Calculated properties

Calculations on Hf3Nb2N5 (space group C2/m) with PET-OMAD-S (machine-learned potential) yield a bulk modulus of 253 GPa.

With SevenNet-0 (machine-learned potential), we obtain for trigonal Nb₂Ti₄Mo₃ (space group P3̄m1, trigonal) (remark: doubtful: it relaxed to a cell whose proportions differ from the given one's by over 8%) a bulk modulus of 175 GPa.